First-principles data

formula & space group & case & method & remark & result & experiment \\
\hline
trigonal SrH$_{2}$S$_{2}$ & P-3m1 & 2D slab, 4 layers thick & r2SCAN+D3(BJ) & - & average electron effective mass 0.66 m0 & - \\
TiWO$_{4}$ & - & slab model of the (110) surface, film thickness ca. 7 Å, Miller indices {100} in the underlying tetragonal lattice, Se substitution at the outermost O positions & WC & - & CBM depth below vacuum 5.08 eV & - \\
orthorhombic Hg$_{2}$CdSTe$_{2}$ & Imm2 & - & Stillinger-Weber (force field) & - & V/N 30.6 A^3/atom & - \\
tetragonal Cu$_{4}$Mg$_{2}$Ca (100) surface & I4/mmm & 16.4 Å thick film & HSE06 & doubtful: it includes the strain energy of another functional's geometry & surface energy σ 1.10 J/m2 & - \\
tetragonal CuHfSc & P4/nmm & - & rev-vdW-DF2 & - & mean density of states in a window of roughly ±0.2 eV centred on E$_{F}$ 1.258 states/eV per atom & - \\
orthorhombic Zn$_{2}$Au$_{2}$Ti (110) surface & Cmcm & 8.2 Å thick film & PET-OMAD-S (machine-learned potential) & - & surface energy σ 1.49 J/m2 & - \\
monoclinic Ti$_{2}$CoS$_{4}$ (100) surface & C2/m & 11.0 Å thick film & PBEsol & - & computed band gap E$_{g}$ 0.00 eV & - \\
rhombohedral Sn$_{4}$S$_{3}$Se$_{4}$Te & R3m & neutral vacant S site, 24-atom supercell & r2SCAN & - & computed highest occupied to lowest unoccupied eigenvalue gap 0.000 eV & - \\
rhombohedral SnIn$_{5}$Ag$_{3}$Au$_{3}$Pd$_{3}$ & R3 & - & HISS & - & mean density of states in a window of roughly ±0.4 eV centred on E$_{F}$ 0.306 states/eV per atom & - \\
La4Cd2Zn2SbP3O4 & Fmm2 & - & MACE-MPA-0 (machine-learned potential) & - & bulk modulus K 70 GPa & - \\
orthorhombic RhNb & Pmma & Cu dopant on a Rh site (site 1 of 2), 1 in every 12 substituted & LDA & - & mean density of states in a window of roughly ±0.4 eV centred on E$_{F}$ 0.886 states/eV per atom & - \\
MgCo5Ga4 & P4/mmm & (101) surface, 11.2 Å film & GAM & doubtful: it includes the strain energy of another functional's geometry & surface energy σ 2.32 J/m2 & - \\
monoclinic BaAs$_{2}$P & C2/m & - & HSE06 & - & unit-cell edge length a 11.84 Å; unit cell dimension b 7.976 Å; c-axis lattice parameter 4.955 Å; crystal density 4.915 g/cc; mean nearest-neighbour distance 2.527 Å; conventional unit cell angle β 113.3 ° & - \\
orthorhombic cobalt monoboride (110) surface & Pnma & 3.9 Å thick film & PBEsol & - & magnetic moment 0.16 μB/atom & - \\
tetragonal Mn$_{3}$Ge & I4/mmm & - & PBEsol & - & mean density of states in a window of roughly ±0.4 eV centred on E$_{F}$ 0.709 states/eV per atom; spin polarization P close to the Fermi level -37.06 %; largest local spin magnetic moment μ$_{spin}$ 2.639 μ_B & ordered moment 1.9 μB (D0_22, for Mn, 298 K, composition Mn3.4Ge, site II) \\
monoclinic Rh$_{2}$Pt$_{2}$Ca$_{3}$Ge$_{4}$ & C2/m & Si dopant on a Ge site (3-fold site), 1 in every 12 substituted & AM05 & - & mean density of states in a window of roughly ±0.4 eV centred on E$_{F}$ 0.399 states/eV per atom & - \\
SrPdBi2O6 & R3 & Cu substituting for Pd, 1 in 4 & PBEsol & - & substitution energy 0.86 eV & - \\
alpha-Ta2C & P-3m1 & Cd substituting for Ta, 1 in 18 & r2SCAN & - & unit-cell edge length a 3.117 Å; c-axis lattice parameter 4.959 Å; ⟨d$_{NN}$⟩ (dopant site, 3-fold coordination) 2.436 Å; lattice volume change on a per-atom basis 0.816 % & - \\
ZnGa3Al12 & P4/mmm & Ge substituting for Al (site 3 of 5), 1 in 24 & PET-MAD-S 1.6 (machine-learned potential) & - & substitution energy 0.57 eV & - \\
tetragonal Cu$_{2}$NiPt & I4/mmm & Rh dopant on a Ni site, 1 in every 8 substituted & AM05 & - & mean density of states in a window of roughly ±0.4 eV centred on E$_{F}$ 1.379 states/eV per atom; spin polarization P close to the Fermi level -13.09 %; total spin moment m$_{s}$ of the cell 2.414 μ_B; largest local spin magnetic moment μ$_{spin}$ 0.242 μ_B & - \\
InCuRhZr & - & slab model of the (110) surface, ~9 Å thick, outermost Cu replaced by Ag & HSE06 & - & workfunction 4.07 eV & - \\
orthorhombic La$_{3}$As$_{2}$S & Immm & - & PET-OMat-S (machine-learned potential) & - & bulk modulus K 69 GPa & - \\
Sr2RuH6 & Fm-3m & (110) surface, 10.6 Å film & r2SCAN+SOC & - & CBM depth below vacuum 1.73 eV & - \\
namansilite (MnNaSi$_{2}$O$_{6}$) & - & (110) slab, 12.6 Å thick film & MACE-MPA-0 (machine-learned potential) & - & surface energy σ 0.60 J/m2 & - \\